With an optimally tuned hybrid with spin-orbit coupling, we obtain for the barium copper zirconium selenide Ba2Cu2ZrSe5 in C2/m a calculated band gap of 0.9 eV.
Calculations on Nb8Zn in I4/mmm with r2SCAN yield a calculated band gap of 0.0 eV.
With r2SCAN, we obtain for the Mn-Fe-Al compound MnFeAl2 in Pmmm a calculated band gap of 0.0 eV.
Calculations on OsAl15Bi8As8 in C2 with HSE06 yield a calculated band gap of 0.0 eV.
With r2SCAN, we obtain for ScHfCN in R3m a calculated band gap of 0.0 eV.
Calculations on the potassium thallium tin selenide KTlSnSe5 in I4/mcm with HSE06 yield a calculated band gap of 1.2 eV.
Calculations on the sodium promethium selenide NaPm3Se4 in Pm-3m with HSE06 (remark: 4f levels left out) yield a calculated band gap of 0.0 eV.
With HSE06, we obtain for the cesium barium vanadium selenide CsBaVSe4 in P2_1/m a calculated band gap of 1.9 eV.